Simulation summary

diamond-cubic Ge (space group Fd-3m), Tc on Ge's site, net spin 1 μB at charge 0 and 0 μB at charge -1 by HSE (remark: such energies were too low in their lab check) → photon energy of vertical emission on electron capture at charge 0, if radiative 0.63 eV, vertical photoionization energy for electron emission from charge state -1 0.75 eV, vertical absorption energy for exciting a valence band electron to the defect at charge 0 0.16 eV
InGaZnO4 (space group P2/m), vacancy of In next to interstitial H, with its cations ordered, on the In site with 6 O neighbours at a mean 2.19 Å, net spin 1 μB at charge +1 and 0 μB at charge 0 by HISS (remark: one charge is never the lowest (negative U); such values missed their lab check) → photon energy of vertical emission on electron capture at charge +1, if radiative 0.36 eV, vertical photoionization energy for electron emission from charge state 0 3.68 eV, E_em^vert (h⁺ capture, initial q = 0) 0.37 eV, vertical absorption energy for exciting a valence band electron to the defect at charge +1 3.68 eV
beta-Ga2O3 (space group C2/m), hydrogen–zinc complex (H_i–Zn_Ga), on the Ga site with 4 O neighbours at a mean 1.84 Å, net spin 1 μB at charge +1 and 0 μB at charge 0 by HSE (remark: such energies were too low in their lab check) → photon energy of vertical emission on electron capture at charge +1, if radiative 2.21 eV
sapphire (Al2O3), carbon dopant on an oxygen site (C_O), net spin 1 μB at charge +3 and 0 μB at charge +2 by HSE (remark: it has rearranged away from the named sites; such energies were too low in their lab check) → photon energy of vertical emission on electron capture at charge +3, if radiative 4.07 eV, vertical photoionization energy for electron emission from charge state +2 7.50 eV, E_em^vert (h⁺ capture, initial q = +2) 0.62 eV, vertical absorption energy for exciting a valence band electron to the defect at charge +3 4.05 eV
monoclinic HfO2, oxygen–hydrogen complex (O_i–H_i), net spin 1 μB at charge +2 and 0 μB at charge +1, in a metastable form at charge +1 by r²SCAN (remark: the pair isn't bound at some charges; one charge is only metastable; such energies were too low in their lab check) → photon energy of vertical emission on electron capture at charge +2, if radiative 2.86 eV
wurtzite AlN (space group P63mc), Zn on Al's site next to a vacancy of Al, net spin 2 μB at charge -2 and 1 μB at charge -3, in a metastable form at charge -3 by HSE (remark: the pair isn't bound at some charges; such energies were too low in their lab check) → photon energy of vertical emission on electron capture at charge -2, if radiative 1.86 eV, vertical photoionization energy for electron emission from charge state -3 3.33 eV, E_em^vert (h⁺ capture, initial q = -3) 2.26 eV, vertical absorption energy for exciting a valence band electron to the defect at charge -2 3.74 eV
cubic Y2O3, hafnium dopant on an yttrium site (Hf_Y), on the Y site with 6 O neighbours at a mean 2.28 Å, net spin 1 μB at charge 0 and 0 μB at charge -1, in a metastable form at charge 0 by r²SCAN (remark: the host also self-traps holes; such energies were too low in their lab check) → E_em^vert (h⁺ capture, initial q = -1) 3.47 eV
4H-SiC (space group P63mc), interstitial C next to interstitial C, net spin 1 μB at charge +1 and 0 μB at charge 0 by HISS (remark: such values missed their lab check) → photon energy of vertical emission on electron capture at charge +1, if radiative 2.22 eV, vertical photoionization energy for electron emission from charge state 0 3.33 eV, E_em^vert (h⁺ capture, initial q = 0) 0.35 eV, vertical absorption energy for exciting a valence band electron to the defect at charge +1 1.46 eV
c-In2O3, technetium dopant on an indium site (Tc_In), on the In site with 6 O neighbours at a mean 2.19 Å, net spin 1 μB at charge +3 and 2 μB at charge +2 by r²SCAN (remark: such energies were too low in their lab check) → photon energy of vertical emission on electron capture at charge +3, if radiative 0.52 eV
cubic BN, nickel dopant on a boron site (Ni_B), net spin 2 μB at charge -1 and 1 μB at charge -2 by HISS (remark: such values missed their lab check) → photon energy of vertical emission on electron capture at charge -1, if radiative 0.56 eV, vertical photoionization energy for electron emission from charge state -2 1.51 eV, E_em^vert (h⁺ capture, initial q = -2) 5.14 eV, vertical absorption energy for exciting a valence band electron to the defect at charge -1 6.09 eV
zinc blende GaP, chlorine dopant on a phosphorus site (Cl_P), net spin 1 μB at charge +1 and 0 μB at charge 0 by HSE (remark: one charge is never the lowest (negative U); such energies were too low in their lab check) → photon energy of vertical emission on electron capture at charge +1, if radiative 0.24 eV, vertical photoionization energy for electron emission from charge state 0 2.18 eV, E_em^vert (h⁺ capture, initial q = 0) 0.08 eV, vertical absorption energy for exciting a valence band electron to the defect at charge +1 2.02 eV
wurtzite ZnO (space group P63mc), Cu on Zn's site next to a vacancy of Zn, net spin 2 μB at charge -1 and 1 μB at charge -2, in a metastable form at charge -1 by HSE (remark: such energies were too low in their lab check) → photon energy of vertical emission on electron capture at charge -1, if radiative 0.71 eV, vertical photoionization energy for electron emission from charge state -2 1.97 eV, E_em^vert (h⁺ capture, initial q = -2) 0.57 eV, vertical absorption energy for exciting a valence band electron to the defect at charge -1 1.84 eV
anatase TiO2, nickel dopant on a titanium site (Ni_Ti), net spin 1 μB at charge -1 and 2 μB at charge -2 by HISS (remark: a lower electronic state was found; such values missed their lab check) → photon energy of vertical emission on electron capture at charge -1, if radiative 1.25 eV, vertical photoionization energy for electron emission from charge state -2 4.00 eV
hexagonal La2O3, iron dopant on a lanthanum site (Fe_La), net spin 7 μB at charge +2 and 6 μB at charge +1 by HSE (remark: such energies were too low in their lab check) → photon energy of vertical emission on electron capture at charge +2, if radiative 3.36 eV
zircon-type HfSiO4, fluorine dopant on an oxygen site (F_O), net spin 0 μB at charge +1 and 1 μB at charge 0 by DD-r²SCAN (remark: one charge is never the lowest (negative U); such values missed their lab check) → photon energy of vertical emission on electron capture at charge +1, if radiative 0.32 eV, vertical photoionization energy for electron emission from charge state 0 4.98 eV, E_em^vert (h⁺ capture, initial q = 0) 3.60 eV, vertical absorption energy for exciting a valence band electron to the defect at charge +1 8.27 eV
beta-Si3N4 (space group P63/m), C on Si's site next to Ti on Si's site, net spin 0 μB at charge 0 and 1 μB at charge -1, in a metastable form at charge 0 by r²SCAN (remark: such energies were too low in their lab check) → photon energy of vertical emission on electron capture at charge 0, if radiative 1.70 eV, vertical photoionization energy for electron emission from charge state -1 2.90 eV, E_em^vert (h⁺ capture, initial q = -1) 2.09 eV, vertical absorption energy for exciting a valence band electron to the defect at charge 0 3.29 eV